{"formula": "Mn₃Ni₂", "sg": "P4/mmm, #123", "case": "(001) facet, film thickness 7.6 Å", "xc": "HSEsol", "net spin moment [μB per atom]": 2.8}
{"formula": "Fe₅Si₂Ge", "sg": "I4/mmm, #139", "xc": "WC", "net spin moment [μB per atom]": 0.5}
{"formula": "Ti₂FeIr", "sg": "Fm-3m, #225", "case": "(110) facet, film thickness 8.5 Å", "xc": "DFT-PBEsol", "net spin moment [μB per atom]": 0.0}
{"formula": "Fe₅Co", "sg": "P-3m1, #164", "case": "(11-20) facet, film thickness 7.9 Å", "xc": "DFT-PBEsol", "net spin moment [μB per atom]": 2.4}
{"formula": "PtNi4", "sg": "I4/m", "case": "(110) surface, 8.0 Å film", "xc": "rMS-RPBEl", "net spin moment [μB per atom]": 0.7}
{"formula": "NiV₂O₆", "sg": "C2/c, #15", "case": "(001) facet, film thickness 8.0 Å", "xc": "DFT-HSE06", "net spin moment [μB per atom]": 0.2}
{"formula": "U₂SbN₂", "sg": "I4/mmm, #139", "case": "(101) facet, film thickness 10.9 Å", "xc": "DFT-r2SCAN", "net spin moment [μB per atom]": 0.6}
{"formula": "Y₂CrMnO₆", "sg": "P2₁/c, #14", "case": "(010) facet, film thickness 5.6 Å", "xc": "DFT-PBEsol", "remark": "not the ground state", "net spin moment [μB per atom]": 0.7}
{"formula": "NpS₂", "sg": "P4/nmm, #129", "case": "(001) facet, film thickness 22.4 Å", "xc": "DFT-HSE06", "net spin moment [μB per atom]": 1.2}
{"formula": "GdNbO₄", "sg": "I4₁/a, #88", "xc": "DFT-HSE06", "net spin moment [μB per atom]": 1.2}
{"formula": "EuI2", "sg": "P21/c", "xc": "HISS", "net spin moment [μB per atom]": 2.3}
{"formula": "VSnS₄", "sg": "Imma, #74", "case": "(110) facet, film thickness 4.9 Å", "xc": "DFT-PBEsol", "net spin moment [μB per atom]": 0.0}
{"formula": "Fe6Co5Ni", "case": "(10-10) film, about 10 Å thick ({211} on the underlying cubic axes), with Pt for the outermost Fe", "xc": "DFT-PBEsol", "net spin moment [μB per atom]": 1.9}
{"formula": "CaPdMnGe2", "sg": "I-4m2", "case": "(100) surface, 6.2 Å film", "xc": "MS0", "net spin moment [μB per atom]": 0.8}
{"formula": "PtCo₅Al₆", "sg": "Cmmm, #65", "xc": "optB88-vdW", "net spin moment [μB per atom]": 0.1}
{"formula": "RbCrCl₃", "sg": "C2/c, #15", "case": "(100) facet, film thickness 12.0 Å", "xc": "vdW-DF2", "remark": "not the ground state", "net spin moment [μB per atom]": 0.8}
{"formula": "Fe₃Ge", "sg": "Fm-3m, #225", "case": "(110) facet, film thickness 8.0 Å", "xc": "DFT-r2SCAN", "net spin moment [μB per atom]": 1.9}
{"formula": "Ni4Al", "sg": "Imma", "case": "(001) surface, 17.8 Å film", "xc": "DFT-HSE06", "remark": "doubtful: the cells may be in different spin or electronic states, so their differences needn't come from the stated change", "net spin moment [μB per atom]": 0.5}
{"formula": "V6WO12", "sg": "R-3", "xc": "r2SCAN+rVV10", "net spin moment [μB per atom]": 0.6}
{"formula": "Ti₅RhCo₄", "sg": "P4/mmm, #123", "xc": "WC", "net spin moment [μB per atom]": 0.3}
{"formula": "Ta2MoCo9", "sg": "P-3m1", "case": "(0001) surface, 6.2 Å film", "xc": "PBEsol+SOC", "net spin moment [μB per atom]": 0.5}
{"formula": "HfIrCoIn", "sg": "F-43m, #216", "case": "(110) facet, film thickness 4.5 Å", "xc": "DFT (LDA)", "net spin moment [μB per atom]": 0.0}
{"formula": "K₂MnH₆", "sg": "Fm-3m, #225", "case": "(110) facet, film thickness 11.4 Å", "xc": "MS0", "net spin moment [μB per atom]": 0.3}
{"formula": "CuC₄N₂H₄Cl₂", "sg": "C2/m, #12", "case": "two-dimensional (2D) nanosheet, 1L", "xc": "rVV10", "net spin moment [μB per atom]": 0.1}
{"formula": "YFeF₆", "sg": "C2/m, #12", "case": "two-dimensional (2D) nanosheet, 1L", "xc": "HISS", "net spin moment [μB per atom]": 0.6}
{"formula": "NiGeO3", "sg": "R-3", "case": "(0001) surface, 9.1 Å film", "xc": "HISS", "net spin moment [μB per atom]": 0.4}
{"formula": "Ti₃In₂", "sg": "R-3m, #166", "case": "(0001) facet, film thickness 4.9 Å", "xc": "DFT-HSE06", "net spin moment [μB per atom]": 0.7}
{"formula": "V₃PtS₇Te", "sg": "R3m, #160", "xc": "DFT-HSE06", "net spin moment [μB per atom]": 0.3}
{"formula": "WV2O6", "sg": "P42/mnm", "xc": "SOGGA", "net spin moment [μB per atom]": 0.4}
{"formula": "U3Fe2PtGa3", "sg": "P-6", "xc": "DFT-PBEsol", "remark": "doubtful", "net spin moment [μB per atom]": 0.3}
{"formula": "MnAl₃", "sg": "P4₂/mnm, #136", "case": "(100) facet, film thickness 6.2 Å", "xc": "DFT-HSE06", "net spin moment [μB per atom]": 0.8}
{"formula": "Ti₂CoAl", "sg": "R3m, #160", "xc": "DFT-HSE06", "net spin moment [μB per atom]": 0.4}